First-principles data

Cs2LiBi (Cmcm), Te substituting for Bi, 1 in 8 by SCAN+rVV10 -> calculated maximum bandgap in the neighbourhood of the Fermi energy 0.722 eV, calculated E_LUMO − E_HOMO 0.000 eV
B₁₆CaMg₃ (Pm) by PBEsol -> excess enthalpy over a mechanical mixture of Pnma MgB₄ and Pnma CaB₄ 12.07 meV per atom
ilmenite-type CdO₃Ti by r2SCAN -> strong-absorption onset (α = 10 μm⁻¹) 3.864 eV, reflectivity at 589 nm 16.94 %, index of refraction n for 589 nm light 2.399, imaginary part of the refractive index at 589 nm 0.000, index of refraction n for 193 nm light 2.137, imaginary part of the refractive index at 193 nm 1.155
As₃Nb₈P₅ (Amm2), neutral phosphorus vacancy (site 1 of 4), 32 atoms per supercell, pure elements as reference by LAK (remark: doubtful: it includes the strain energy of another functional's geometry) -> formation energy 3.8 eV
As₄GaIn₃ (P3m1), germanium dopant on a gallium site, 1 in every 4 substituted by r2SCAN+rVV10 (remark: doubtful: the moment doesn't fit the electron count, so bands are partly filled on this k-mesh) -> net spin magnetic moment per cell 0.667 μ_B, maximum site-projected spin moment 0.113 μ_B
MnO₄Ti (P2₁/c), nitrogen dopant on an oxygen site (next to 1 Mn and 2 Ti), 1 in every 24 substituted by r2SCAN+rVV10 -> net spin magnetic moment per cell 1 μ_B, maximum site-projected spin moment 2.558 μ_B
NbSn₂ (100) (I4/mmm), 3.6 Å thick by HSE06 -> density of states within about 0.2 eV of the Fermi energy 0.758 states/eV per atom
BiO₂Sb₃Sr₈ (Amm2) by PBEsol+D3(BJ) (remark: doubtful: it includes the strain energy of another functional's geometry) -> formation energy -1.8 eV/atom
NiSr₃ (P6₃22) by r2SCAN -> density 3.245 g/cm³, mean nearest-neighbor separation 2.982 Å, lattice constant a 7.344 Å, c 7.046 Å, average distance d_avg from Ni to the 6 nearest atoms 2.982 Å
Cu₅Pt₆Sb (001) (Immm), 17.8 Å thick by HSE03 -> work function φ 5.0 eV
GeIrNi₇Si₇ (Pm) by PBEsol -> formation energy -0.6 eV/atom
GeTe₄Ti (Cmc2₁) by HISS+SOC -> calculated band-gap energy 0.8 eV